Within r2SCAN, K4CuCl5 in P2/c is found to have a ρ_calc of 2.16 g/cc, a signed distance to the hull of all other phases (positive above) of 25 meV/atom and an E_coh per atom of 3.27 eV atom⁻¹. monoclinic Tl2Ag7Zn16Al7Te32 in Cm, monoclinic was studied in r2SCAN, where its ρ_calc equals 5.57 g/cc, its signed distance to the hull of all other phases (positive above) equals 34 meV/atom and its E_coh per atom equals 2.74 eV atom⁻¹. Within r2SCAN, tetragonal ordered Mg0.5Zn0.5Se in P-4m2, tetragonal is found to have a ρ_calc of 4.21 g/cc, a signed distance to the hull of all other phases (positive above) of 10 meV/atom and an E_coh per atom of 3.21 eV atom⁻¹. LiCoV4O8 in R-3m was studied in r2SCAN, where its ρ_calc equals 4.65 g/cc, its signed distance to the hull of all other phases (positive above) equals 14 meV/atom, its E_coh per atom equals 5.85 eV atom⁻¹ and its DOS at the Fermi level equals 0.38 per eV per atom. Within r2SCAN, tetragonal CoSi4 in P4/mmm, tetragonal is found to have a ρ_calc of 4.07 g/cc, a signed distance to the hull of all other phases (positive above) of 155 meV/atom, an E_coh per atom of 4.77 eV atom⁻¹ and a DOS at the Fermi level of 0.20 per eV per atom. Within r2SCAN, cubic Tl4PbU3O12 in Im-3m, cubic is found to have a ρ_calc of 9.47 g/cc, a signed distance to the hull of all other phases (positive above) of 6 meV/atom and an E_coh per atom of 5.47 eV atom⁻¹. alpha-quartz GeO2 was studied in r2SCAN, where its ρ_calc equals 4.26 g/cc, its signed distance to the hull of all other phases (positive above) equals 72 meV/atom and its E_coh per atom equals 4.89 eV atom⁻¹. In the lab, it shows a density of 4.228 g/cm³ (hexagonal, α-quartz type) and a cohesive energy of 4.9094 eV per atom (hexagonal, 0 K). Within r2SCAN+rVV10, cubic Co3CuGa4 in Im-3m, cubic is found to have a ρ_calc of 9.06 g/cc, a signed distance to the hull of all other phases (positive above) of 49 meV/atom, an E_coh per atom of 4.05 eV atom⁻¹ and a DOS at the Fermi level of 0.31 per eV per atom. orthorhombic K2SnSe3 in Pnma, orthorhombic was studied in r2SCAN, where its ρ_calc equals 3.68 g/cc and its E_coh per atom equals 3.11 eV atom⁻¹. When K2SnSe3 (triclinic, P-1) is measured, the density is 3.53 g/cm³ (single crystal, calculated from X-ray cell). ullmannite-type BiIrSe was studied in r2SCAN+rVV10, where its ρ_calc equals 12.64 g/cc, its signed distance to the hull of all other phases (positive above) equals -79 meV/atom and its E_coh per atom equals 4.61 eV atom⁻¹. When BiIrSe (P213) is measured, the density is 12.82 g/cm³ (pyrite type, 298 K, ordered, X-ray density). cubic MoO3 in P2_13, cubic was studied in r2SCAN, where its ρ_calc equals 3.47 g/cc, its signed distance to the hull of all other phases (positive above) equals 28 meV/atom and its E_coh per atom equals 5.58 eV atom⁻¹. Measurements on MoO3 (orthorhombic, Pnma) find a density of 4.69 g/cm³ and a cohesive energy of 2136 kJ/mol (atomization energy at 0 K). monoclinic Sr2Si3O8 in P2_1, monoclinic was studied in r2SCAN, where its ρ_calc equals 3.49 g/cc, its signed distance to the hull of all other phases (positive above) equals 35 meV/atom and its E_coh per atom equals 6.28 eV atom⁻¹. orthorhombic SnSeS in Pnma, orthorhombic was studied in r2SCAN+rVV10, where its ρ_calc equals 5.26 g/cc, its signed distance to the hull of all other phases (positive above) equals 75 meV/atom and its E_coh per atom equals 3.49 eV atom⁻¹. Within r2SCAN, monoclinic Zn2SnGe2O8 in C2/c, monoclinic is found to have a ρ_calc of 5.99 g/cc and an E_coh per atom of 4.52 eV atom⁻¹. NaLi5MgTe4 in Pmmn was studied in optB86b-vdW, where its ρ_calc equals 3.36 g/cc and its signed distance to the hull of all other phases (positive above) equals 48 meV/atom. Within r2SCAN, K3Na3Be4Zn2P6 in C2/m is found to have a ρ_calc of 2.50 g/cc, a signed distance to the hull of all other phases (positive above) of 19 meV/atom and an E_coh per atom of 3.04 eV atom⁻¹. triclinic Sn2Nb2O7 in P-1, triclinic was studied in r2SCAN+rVV10, where its ρ_calc equals 5.70 g/cc, its signed distance to the hull of all other phases (positive above) equals 75 meV/atom and its E_coh per atom equals 6.02 eV atom⁻¹. Within r2SCAN, Ni6IrCu in P4/nmm is found to have a ρ_calc of 11.29 g/cc, a signed distance to the hull of all other phases (positive above) of 31 meV/atom, an E_coh per atom of 4.84 eV atom⁻¹ and a DOS at the Fermi level of 0.96 per eV per atom. Within r2SCAN, cubic W3FeRu2C in Fd-3m, cubic is found to have a ρ_calc of 14.91 g/cc, an E_coh per atom of 6.91 eV atom⁻¹ and a DOS at the Fermi level of 0.681 per eV per atom. orthorhombic K2Ba4SbAsO2 in Cmcm, orthorhombic was studied in r2SCAN+rVV10, where its ρ_calc equals 4.86 g/cc and its E_coh per atom equals 3.96 eV atom⁻¹. Within r2SCAN, rhombohedral Bi2O3 in R-3c, rhombohedral is found to have a ρ_calc of 9.58 g/cc, a signed distance to the hull of all other phases (positive above) of 44 meV/atom and an E_coh per atom of 3.86 eV atom⁻¹. In experiments on Bi2O3 (P21/c), the cohesive energy is 1735.6 kJ/mol (298 K, enthalpy of atomisation at 298.15 K). In experiments on Bi2O3 (α (bismite), P21/c), the density is 9.371 g/cm³ (298 K, X-ray density). Within r2SCAN, Sr5(AsO4)3Cl in P63/m is found to have a ρ_calc of 4.49 g/cc, a signed distance to the hull of all other phases (positive above) of -14 meV/atom and an E_coh per atom of 5.09 eV atom⁻¹. orthorhombic Ga2S3 in Imm2, orthorhombic was studied in r2SCAN, where its ρ_calc equals 3.56 g/cc and its signed distance to the hull of all other phases (positive above) equals -29 meV/atom. Experimentally, Ga2S3 (β) has a density of 3.63 g/cm³ (300 K). monoclinic CaMg2AsP in P2/c, monoclinic was studied in r2SCAN, where its ρ_calc equals 2.89 g/cc, its signed distance to the hull of all other phases (positive above) equals 2 meV/atom and its E_coh per atom equals 3.50 eV atom⁻¹.